Computed values

* amorphous Al2O3 with 7.2 OH per nm², carrying the product of MoF6 → MoF5* + F* (with one of the surface's O pulled off it and onto the Mo in the product's settled form, so that the unit has no bond to the surface), reaction MoOF5* + H2 → MoHF5(OH)*, 1.11 nm² cell: ωB97M-V//r2SCAN+rVV10 (remark: not checked against measurements; one patch of a glass that a learned potential made; the precursor's own reaction is doubtful; the slab has a lower form) barrier height measured from the adsorbed state 2.54 eV, E_TS relative to the separated reactants 2.41 eV, reaction energy to the adsorbed products, relative to the separated reactants 1.12 eV
* CH2CHCCH2* + O* -> CH2CCHCH* + OH* on Ru (10-15): harmonic transition-state theory on r2SCAN+rVV10//rev-vdW-DF2 (remark: the same calculation in rev-vdW-DF2 missed its lab check on barriers) log10 k_fwd (s⁻¹ per site, unit coverages) at 200 °C -2.3, log10 k_fwd (s⁻¹ per site, unit coverages) at 300 °C 0.4, log10 k_fwd (s⁻¹ per site, unit coverages) at 400 °C 2.3, log10 k_b (s⁻¹ per site, unit coverages) at 300 °C 0.2
* wurtzite AlN, Fe dopant on an Al site, with the pure elements as reservoirs: r2SCAN with HSE06 band edges (remark: not checked against measurements) defect formation energy with E_F halfway between the VBM and CBM 3.58 eV, equilibrium charge state for a mid-gap Fermi level 0.00 e
* InGaZnO4 (amorphous, low density, 5.53 g/cm³), Zn atom (bonded to 4 O; 3.72 Å from the defect) at an O vacancy (charge 0; the missing O was bonded to 1 Ga and 3 Zn; nearest metals Zn at 1.7 Å, Ga at 1.8 Å, Zn at 2.2 Å, Zn at 3.3 Å and Zn at 3.5 Å): DFT (r2SCAN) (remark: not checked against measurements; a learned potential made the glass; with the core hole its sign may differ) initial-state zinc 1s core-electron binding energy minus its mean value in the film without defects -0.25 eV, change in the atom's initial-state Zn 1s binding energy on introducing the defect -0.01 eV
* Mo_Si at the Σ11 (113)[1-10] symmetric tilt grain boundary in CaF2-type CoSi2, one solute atom per 0.94 nm²: DFT-PBEsol (remark: not checked against measurements) solute segregation energy to the energetically preferred site from a substitutional site in bulk CoSi2 (negative if bound) -0.24 eV
* the gas-phase dissociation MoCpH2 → MoCpH + H: PBE0-D3(BJ)//ωB97X-D3(BJ) (remark: not checked against measurements; a ground state's spin is unsure) BDE at 0 K 2.72 eV
* isolated neutral Zr–Te diatomic system, lowest electronic state found, head-on collision, by centre-of-mass energy: scalar-relativistic MP2 (remark: not checked against measurements) distance of closest approach at 1000 eV 0.704 angstrom, distance of closest approach at 3000 eV 0.4998 angstrom
* CuAu-ordered Ga0.5Al0.5As in P-4m2, Hf dopant on an Al site, an ordered alloy: hybrid DFT (HSE06) (remark: spin-orbit coupling matters here, and is left out; less sure for a partly filled d or f shell; this method missed its lab check) charge-state transition level (+1/0) referenced to the VBM 1.45 eV, charge-state transition level (+1/0) under the CBM 0.40 eV
* low quartz (SiO2), defect pair of a B dopant on a Si site and a C dopant on an O site, charge +1: DFT (r2SCAN) (remark: such values missed their lab check) initial-state ΔBE(O 1s) vs. defect-free crystal (single atom at r = 3.2 Å from defect center) 1.16 eV, initial-state ΔBE(Si 2p) vs. defect-free crystal (single atom at r = 3.2 Å from defect center) 0.98 eV, initial-state ΔBE(Si 2p) vs. defect-free crystal (single atom at r = 3.4 Å from defect center) 1.81 eV, initial-state ΔE_B(O 1s), defective minus perfect crystal, for a single atom 3.5 Å from the defect centre (lower signed value of 2 site types there) 0.72 eV, initial-state O 1s core-level binding energy shift relative to the pristine crystal for an atom 3.5 Å from the defect center (higher value of 2 inequivalent site types at that distance) 0.79 eV, initial-state ΔBE(Si 2p) vs. defect-free crystal (single atom at r = 3.7 Å from defect center) 0.82 eV
* aqueous cleavage of the Ga-O bond of Ga(OH)2(H2O)-OSi(OH)3 (a cluster model of a silicate of Ga) by acid hydrolysis with H3O⁺, 3 further explicit waters, etchant at 1 mol/L, hydrolysis: PBE0-D3(BJ)/SMD//B3LYP-D4 (remark: this method missed its lab check; the change with temperature is unreliable; the metal has fewer neighbors than in many solids, so may react far more easily than its film; the metal may hold too few waters; ωB97M-V's barriers on metals are below measured ones; forms with a further bridge, which can be much lower, were left out) log10 of the Eyring rate constant per bond (s⁻¹) at 80 °C and 1 M etchant 7.7, log10 of the Eyring rate constant per bond (s⁻¹) at 160 °C and 1 M etchant 6.8
* the gas-phase dissociative electron attachment e⁻ + ReO2Me → Re(O)Me⁻ + O: ωB97M-V//ωB97X-D3(BJ) (remark: not checked against measurements; a ground state's spin is unsure) thermochemical threshold at 0 K 5.60 eV
* polar orthorhombic Hf0.5Zr0.5O2 (space group 29) with cation-site B at 6.25% and compensating O vacancies on 1.56% of the O sublattice, stress-free, one quasi-random Hf15Zr15B2O63 cell: r2SCAN+rVV10 mean static relative permittivity at constant strain 22.5, static dielectric tensor component ε_11 at fixed strain, with 1 along the long axis a 18.9, static dielectric constant along b at fixed strain 23.4, clamped static relative permittivity along the polar axis c 25.3
* Al replacing In, plus added H, near the interface of an amorphous HfO2 layer on amorphous In2O3, 0.3 Å into the amorphous In2O3 from interface 1: hybrid DFT (HSE06) (remark: one site in one model; shallow levels aren't counted) lowest-formation-energy charge state across the whole amorphous In2O3 band gap 1 e
* wurtzite Al0.67Sc0.33N carrying Ti on the cation sublattice at 8.33% site occupancy and C on the anion sublattice at 8.33% site occupancy, stress-free, one quasi-random Al28Sc16Ti4C4N44 cell, single domain: DFT-PBEsol (remark: not checked against measurements) piezoelectric modulus e33 3.17 C/m2, piezoelectric modulus e31 -0.79 C/m2, piezoelectric modulus e15 -0.18 C/m2, piezoelectric modulus e31,f of a laterally clamped film -3.50 C/m2
* lone Ir ad-atom directly on RuAl(110), with no layer in between: r2SCAN+rVV10 (remark: this method missed its lab check on barriers; the program warned about an electronic state; the slab's magnetism may be an artefact) adatom migration barrier for hopping in the most favourable direction 0.665 eV
* gas-phase dissociative electron attachment e⁻ + AlMe2(tBu) → AlMe2⁻ + tBu: ωB97M-V//ωB97X-D3(BJ) (remark: not checked against measurements) thermochemical threshold at 0 K 2.11 eV